DFT results

[r2SCAN+rVV10] IBr (Cmcm): average Bader volume per I atom = 39.8 Å^3, average Bader volume per Br atom = 33.1 Å^3
[r2SCAN+rVV10] TaPtS5 (Cmcm): average Bader volume per Pt atom = 15.7 Å^3, average Bader volume per Ta atom = 11.3 Å^3, average Bader volume per S atom = 22.2 Å^3
[r2SCAN+rVV10] orthorhombic C7H7NO4Se (P212121): average Bader volume per C atom = 9.4 Å^3, average Bader volume per H atom = 3.7 Å^3, average Bader volume per O atom = 17.3 Å^3, average Bader volume per N atom = 16.0 Å^3, average Bader volume per Se atom = 18.1 Å^3
[r2SCAN+rVV10] P2Se3 (P21/c): average Bader volume per P atom = 20.3 Å^3, average Bader volume per Se atom = 28.6 Å^3
[r2SCAN meta-GGA] GdYW2Si2C (Cm): average Bader volume per Gd atom = 16.9 Å^3, average Bader volume per Y atom = 15.0 Å^3, average Bader volume per W atom = 18.3 Å^3, average Bader volume per Si atom = 20.6 Å^3, average Bader volume per C atom = 14.2 Å^3
[r2SCAN meta-GGA] ZrFe5B2 (Immm): average Bader volume per Zr atom = 13.2 Å^3, average Bader volume per Fe atom = 11.2 Å^3, average Bader volume per B atom = 10.0 Å^3
[r2SCAN meta-GGA] tetragonal La2Pd4AgSn3 (P-4m2): average Bader volume per La atom = 23.5 Å^3, average Bader volume per Pd atom = 22.4 Å^3, average Bader volume per Ag atom = 20.2 Å^3, average Bader volume per Sn atom = 22.5 Å^3
[r2SCAN meta-GGA] orthorhombic Sr2PdPtN2 (Pmmm): average Bader volume per Sr atom = 17.7 Å^3, average Bader volume per Pd atom = 24.2 Å^3, average Bader volume per Pt atom = 26.6 Å^3, average Bader volume per N atom = 13.3 Å^3
[r2SCAN meta-GGA] orthorhombic TiRu3P2 (Pmc21): average Bader volume per Ti atom = 9.5 Å^3, average Bader volume per Ru atom = 14.8 Å^3, average Bader volume per P atom = 13.3 Å^3
[r2SCAN+rVV10] trigonal arsenic monoselenide (P-3m1): average Bader volume per As atom = 19.8 Å^3, average Bader volume per Se atom = 26.2 Å^3
[r2SCAN meta-GGA] tetragonal Y5Mg4Pd (P4/mmm): average Bader volume per Y atom = 22.0 Å^3, average Bader volume per Mg atom = 29.7 Å^3, average Bader volume per Pd atom = 33.8 Å^3
[r2SCAN meta-GGA] cubic YbAg (Pm-3m): average Bader volume per Yb atom = 17.9 Å^3, average Bader volume per Ag atom = 29.4 Å^3